First-principles data

In2SeS, sheet, +4% uniaxial strain in its plane, at right angles to a shortest lattice vector, other dimensions held by PBE0@PBE => calculated smallest direct gap 2.939 eV
orthorhombic InAl2N3 in No. 71 by GGA-PBEsol => calculated smallest direct gap 2.490 eV